Calculated properties

With LAK, we obtain for tetragonal MgPt2Al (space group P4/mmm) (uniaxial strain ∥ [001]: -0.5%) an average volume per atom of 15.2 Å3/atom.